formula; case; functional; remark; result
extra magnesium atom in organosilicate glass (SiCOH) in which every Si bears one methyl group; average of the lowest-energy sites of the cells; r2SCAN+rVV10 on r2SCAN geometries; "not checked against measurements; the glass is a bond-switching model"; trap level Et − Ev (2+/0) 3.09 eV
an extra Bi atom in organosilicate glass (SiCOH) with two methyl groups to three Si; mean over cells' lowest sites; DD-PBE0 on r2SCAN geometries; "not checked against measurements; the glass is a bond-switching model"; "trap level Et − Ev (2+/+) 3.10 eV; trap level Et − Ev (+/0) 4.91 eV; trap level Et − Ev (0/-) 7.45 eV"
monoclinic ZrO₂; Re at the Zr position (Re_Zr), total magnetization (μB): 2 for q = -1, 1 for q = -2, metastable minimum for q = -1; HSE06; "one charge is never the lowest (negative U); the spin is unsure"; "trap level Et − Ev (-/2-) 4.79 eV; trap depth Ec − Et (-/2-) 0.50 eV"
c-BP; Fe interstitial (Feᵢ); DD-RSH-CAM; "a lower state may be missing; less sure for a partly filled d or f shell; this method missed its lab check"; "trap level Et − Ev (+/0) 1.14 eV; trap depth Ec − Et (+/0) 0.81 eV"